* GaAs (space group F-43m), O on As's site at the As core of the 90° Shockley partial, Burgers vector 1/6⟨112⟩, line along ⟨110⟩, glide plane (111), core structure: glide set, with the double-period reconstruction, one defect per 16.0 Å of line: r2SCAN (remark: not checked against measurements; includes the potential of a charged line, which depends on the cell) transition level above the bulk valence band (-1/-2, at the core) 0.63 eV, transition level above the bulk valence band (-2/-3, at the core) 0.73 eV
* gallium nitride (GaN) (space group P63mc), interstitial F at the threading screw (c-type) dislocation, pure screw, b = [0001] along its own line, minimum-energy core found, single defect in a cell 10.4 Å long along the line: r2SCAN (remark: not checked against measurements) transition level above the bulk valence band (+1/-1, at the core) 1.66 eV, transition level above the bulk valence band (+3/+2, in the bulk) 0.02 eV, transition level above the bulk valence band (+2/-1, in the bulk) 0.34 eV
* Si (space group Fd-3m), interstitial B at the 30° Shockley partial, Burgers vector 1/6⟨112⟩, line along ⟨110⟩, glide plane (111), core structure: glide set, with its core atoms paired along the line, one defect per 15.4 Å of line: r2SCAN (remark: not checked against measurements) transition level above the bulk valence band (+1/0, at the core) 0.20 eV, transition level above the bulk valence band (0/-1, at the core) 0.44 eV, transition level above the bulk valence band (+1/-1, in the bulk) 0.64 eV
* SiC (space group P63mc), interstitial H at the Si core of the basal 90° Shockley partial, 4H polytype, Burgers vector 1/3⟨1-100⟩, line along ⟨11-20⟩, glide plane (0001), core structure: glide set, with the single-period reconstruction, one defect per 12.3 Å of line: r2SCAN (remark: not checked against measurements) transition level above the bulk valence band (+1/0, at the core) 1.41 eV, transition level above the bulk valence band (0/-1, at the core) 1.59 eV, transition level above the bulk valence band (+1/-1, in the bulk) 1.35 eV